DFT results

## MoOBr2 adsorbed on Mo(321)
detailed balance with unit sticking on rev-vdW-DF2 results
remark: this method missed its lab check on binding energies; a pose with a barely broken bond is lower; some starts fell apart, so it may be short-lived
log10 of the desorption rate constant in s⁻¹ (200 °C): -49.0
log10 of the desorption rate constant in s⁻¹ (300 °C): -37.2
log10 of the desorption rate constant in s⁻¹ (400 °C): -28.9